DFT results

Within r2SCAN, RhIr4Al5 [P4/mmm, tetragonal] is found to have a nearest neighbours (Rh–Al) of 2.57 Å and a nearest neighbours (Ir–Al) of 2.59 Å.
Sc4GaS3 [I4/mmm, tetragonal] was studied in r2SCAN, where its nearest neighbours (Sc–S) equals 2.64 Å and its nearest neighbours (Sc–Ga) equals 2.65 Å.
NaYSiS4 [P21, monoclinic] was studied in r2SCAN, where its nearest neighbours (Si–S) equals 2.09 Å, its nearest neighbours (Y–S) equals 2.74 Å and its nearest neighbours (Na–S) equals 2.89 Å.
MgIn2Bi [P4/mmm, tetragonal] was studied in r2SCAN+rVV10, where its nearest neighbours (In–In) equals 3.12 Å and its nearest neighbours (Mg–Bi) equals 3.12 Å.
Ni8SiP2 [Immm, orthorhombic] was studied in r2SCAN, where its nearest neighbours (Ni–P) equals 2.25 Å and its nearest neighbours (Ni–Si) equals 2.31 Å.
Li2ZnS2 [P3m1, trigonal] was studied in r2SCAN, where its nearest neighbours (Li–S) equals 2.33 Å and its nearest neighbours (Zn–S) equals 2.36 Å.
C15H10Cl2N4O2 [P-1, triclinic] was studied in r2SCAN+rVV10, where its nearest neighbours (C–H) equals 1.08 Å, its nearest neighbours (C–N) equals 1.32 Å, its nearest neighbours (C–O) equals 1.35 Å, its nearest neighbours (C–C) equals 1.38 Å and its nearest neighbours (C–Cl) equals 1.74 Å.
GdYRu2Si4 [Pm, monoclinic] was studied in r2SCAN, where its nearest neighbours (Ru–Si) equals 2.33 Å, its nearest neighbours (Y–Si) equals 2.94 Å and its nearest neighbours (Gd–Si) equals 2.95 Å.